1. Rb4AgCd3F12 (Im-3m): HSE06 largest magnitude of the magnetisation integrated over one Ag-centred atomic sphere 0.63 Bohr magnetons, largest magnitude of the magnetisation integrated over one F-centred atomic sphere 0.10 Bohr magnetons
2. FeSe2O5 (Pbcn): HSE06 largest magnitude of the magnetisation integrated over one Fe-centred atomic sphere 3.51 Bohr magnetons
3. RbAgIBr6 (Imm2): HSE06 largest magnitude of the magnetisation integrated over one Ag-centred atomic sphere 0.29 Bohr magnetons, largest magnitude of the magnetisation integrated over one Br-centred atomic sphere 0.18 Bohr magnetons
4. AgNiSe2 (P6_3/mmc): HSE06 largest magnitude of the magnetisation integrated over one Ni-centred atomic sphere 1.15 Bohr magnetons
5. CrPaSi2O8 (I-4m2): HSE06 largest magnitude of the magnetisation integrated over one Cr-centred atomic sphere 2.58 Bohr magnetons
6. La2Pa2Se7 (Imm2): HSE06 largest magnitude of the magnetisation integrated over one Pa-centred atomic sphere 0.93 Bohr magnetons
7. MnW(PO4)2 (P21/m): HSE06 largest magnitude of the magnetisation integrated over one Mn-centred atomic sphere 4.14 Bohr magnetons, largest magnitude of the magnetisation integrated over one W-centred atomic sphere 0.94 Bohr magnetons
8. CsPbMn2Cl8 (P-3): HSE06 largest magnitude of the magnetisation integrated over one Mn-centred atomic sphere 4.21 Bohr magnetons, largest magnitude of the magnetisation integrated over one Pb-centred atomic sphere 0.15 Bohr magnetons